First-principles data

Compound  Space group  Method  Result  experimental value
α-quartz beryllium difluoride  -  DFT (PBEsol)  C33 46.59 GPa; C44 28.59 GPa; ν_VRH 0.021; isotropic aggregate VP 4.432 km s⁻¹; polycrystalline transverse sound velocity 3.099 km s⁻¹; Debye temperature derived from elastic moduli 444.0 K  BeF2 (amorphous): Poisson's ratio = 0.147 (298 K), Debye temperature = 390 K (low-temperature limit)
TiTaZrAl5  P4/mmm  DFT (PBEsol)  lowest ω_opt(Γ) (< 0 if imaginary) 137.3 cm^-1  -